DD-PBE0 gives interstitial fluorine in amorphous InGaZnO4 (at a site where it rests at charge -1 as a fluoride ion, with F bonded to Ga at 1.92 Å, Zn at 2.12 Å, Fermi level at the conduction band minimum, against ½F2) (remark: a learned potential made the glass; not checked against measurements; one site in one model) an energy of formation for charge state -1 of -3.59 eV. RPBE//rev-vdW-DF2 gives BOH/Ru(0001) (remark: the same calculation in rev-vdW-DF2 missed its lab check) a formation energy relative to BH3(g), H2O(g) and H2(g) of -2.18 eV. rev-vdW-DF2 predicts that SiH2I/Mo(110) (remark: this method missed its lab check; some starts fell apart, so it may be short-lived) has a formation energy relative to SiH4(g), HI(g) and H2(g) of -2.98 eV. RPBE//rev-vdW-DF2 predicts that CF3CO/Rh(211) (remark: the same calculation in rev-vdW-DF2 missed its lab check) has a formation energy relative to H2O(g), CH4(g), HF(g) and H2(g) of 4.90 eV.